ZrNb<sub>4</sub>VIr<sub>2</sub> [P-4m2, #115]
functional: PET-MAD-S 1.6 (machine-learned potential)
volume per atom: 17.0 Å³/atom

Sc<sub>2</sub>Al [P6<sub>3</sub>/mmc, #194], gallium atom occupying an aluminum lattice site (GaAl), 1/12 substitution
functional: PBEsol
substitution energy E<sub>sub</sub>: -0.49 eV

Y<sub>2</sub>VAsO<sub>8</sub> [I-4m2, #119]
functional: SevenNet-0+D3(BJ) (machine-learned potential)
remark: without LO-TO splitting
highest-frequency Γ mode without LO–TO splitting: 870 cm-1

Sc<sub>4</sub>Ga<sub>2</sub>CN [P-3m1, #164], neutral interstitial hydrogen (H<sub>i</sub>), cell size N<sub>atoms</sub> = 32
functional: r2SCAN
density of states within about 0.4 eV of the Fermi energy: 0.368 states/eV per atom

K<sub>2</sub>MoO<sub>2</sub>S<sub>2</sub>(001) [C2/c, #15], 4.1 Å thick
functional: r²SCAN+rVV10
E<sub>vac</sub> − E<sub>CBM</sub>: 3.05 eV

Ta<sub>2</sub>WMo<sub>2</sub>Si<sub>3</sub> [C2/c, #15], neutral antisite molybdenum on the silicon sublattice (MoSi) (next to 4 Mo, 2 Si and 4 Ta), cell size N<sub>atoms</sub> = 32
functional: HSE06
density of states within about 0.4 eV of the Fermi energy: 0.438 states/eV per atom

Ca4FeO5 [I4/m], (100) surface, 14.7 Å film
functional: r2SCAN
remark: doubtful: the reference from which the result counts may be unsound
surface energy σ: 0.84 J m-2

ordered Zr<sub>0.25</sub>Ti<sub>0.75</sub>Pd<sub>3</sub> [P4/mmm, #123], neutral titanium vacancy (VTi) (site 1 of 2), 32-atom supercell, elemental reference states
functional: r2SCAN
energy of formation: 2.82 eV

Cd3SnTe4 [I-42m], Sb substituting for Sn, 1 in 4
functional: PBEsol
remark: doubtful
substitution energy E<sub>sub</sub>: 1.11 eV

ordered Ba<sub>0.2</sub>Ca<sub>0.8</sub>Se [C2/m, #12]
functional: PBEsol
remark: doubtful
conduction-band effective mass: 0.39 m₀

TlAlF4 [C2/c]
functional: HSE06
calculated max. energy gap near E<sub>F</sub>: 5.508 eV
calculated energy gap between occupied and unoccupied states: 5.508 eV

MgHg<sub>2</sub>Se<sub>3</sub> [Cm, #8]
functional: PBEsol
bulk modulus: 49 GPa

Cu4Al2InGaO8 [C2/m]
functional: LDA
remark: doubtful: it includes the strain energy of another functional's geometry
Cu<sub>2</sub>AlGaO<sub>4</sub>–Cu<sub>2</sub>AlInO<sub>4</sub> mixing energy (P2/m endmembers as reference): 14.86 meV per atom

IrPt(100) [P4/nmm, #129], 6.8 Å thick
functional: PBEsol
density of states within about 0.2 eV of the Fermi energy: 1.477 states/eV per atom

La<sub>6</sub>RhCo<sub>2</sub>(11-20) [P-31m, #162], 10.4 Å thick
functional: r²SCAN+rVV10
electron work function: 2.64 eV

BaSrSn<sub>3</sub>O<sub>8</sub> [Cm, #8]
functional: MACE-MPA-0 (machine-learned potential)
ΔH<sub>f</sub>: -2.25 eV/atom

Fe2CoNi2 [R-3m], (0001) surface, 10.1 Å film
functional: LDA (VWN)
density of states within about 0.2 eV of the Fermi energy: 1.255 states/eV per atom
spin polarization near the Fermi level: -54.21 %
largest local magnetic moment (spin contribution): 2.429 μB

Zr2VSe6 [R-3], sheet, 1 layer
functional: HISS
IP: 6.07 eV

Fe3PbGe2 [P6/mmm]
functional: PET-OMat-S (machine-learned potential)
C<sub>44</sub>: 56.52 GPa
ω<sub>max</sub>(Γ) of the simulation cell: 276.9 cm-1
Poisson's ratio (Hill): 0.265
longitudinal sound velocity v<sub>l</sub> (polycrystalline): 4.625 km s⁻¹
speed of sound (shear waves, polycrystal): 2.617 km s⁻¹
θ<sub>D</sub> from elastic constants: 344.9 K

NiPdPt<sub>2</sub>Sn<sub>2</sub> [Pm, #6]
functional: r2SCAN
volume per atom: 16.8 Å³/atom

Cd<sub>3</sub>S<sub>2</sub>Te [P6<sub>3</sub>mc, #186]
functional: r2SCAN
calculated max. energy gap near E<sub>F</sub>: 0.407 eV
calculated energy gap between occupied and unoccupied states: 0.407 eV

Ca<sub>3</sub>ZnO<sub>4</sub> [Pmn2<sub>1</sub>, #31], nitrogen atom occupying an oxygen lattice site (NO) (site 3 of 3), 1/16 substitution
functional: HSE06
remark: doubtful
calculated max. energy gap near E<sub>F</sub>: 2.321 eV

Mg3HgS4 [Cmmm], P substituting for S (next to 2 Hg and 4 Mg), 1 in 16
functional: SevenNet-0+D3(BJ) (machine-learned potential)
substitution energy E<sub>sub</sub>: 1.89 eV

TiNiCu<sub>2</sub>, (010) thin film, around 8 Å in thickness, indices relative to the ordered structure's axes, outermost Cu exchanged for Pt
functional: mBEEF
remark: doubtful: the cells may differ in a second way, such as a distortion that only some of them made, so their differences needn't come from the stated change
density of states within about 0.2 eV of the Fermi energy: 0.678 states/eV per atom